Simulation summary

Calculations on an atomically thin sheet of HfSTe with PBEsol (remark: doubtful) yield a work function of 4.85 eV.
Calculations on the (100) surface of HfTiGeSi3 (space group C2) (8.6 Å film) with PBE yield a work function of 4.09 eV.
With PBEsol, we obtain for a (001) surface slab of lanthanum monotelluride (LaTe) (thickness ≈ 10 Å) a work function of 2.61 eV.
Calculations on the Co3Au (111) surface (space group Pm-3m, No. 221) (6.3 Å thick) with PBE yield a work function of 4.79 eV.
With PBEsol, we obtain for the HfTa2C3 (010) surface (space group Immm, No. 71) (4.5 Å thick) a work function of 3.27 eV.
With LDA, we obtain for the fcc nickel (311) surface (9.5 Å thick) a work function of 5.06 eV. Measurements on Ni (fcc, Fm-3m) find a work function of 5.15 eV.
Calculations on an atomically thin sheet of MnBi2P2I2 (space group R-3m, No. 166) (2 layers thick) with rev-vdW-DF2 yield a work function of 4.89 eV.
Calculations on the B2NP (11-20) surface (space group R3m, No. 160) (10.2 Å thick) with PBE yield a work function of 4.76 eV.